When Fe3NiB4 (Pm) is calculated with PET-OMat-S (machine-learned potential), the formation energy is -0.33 eV/atom.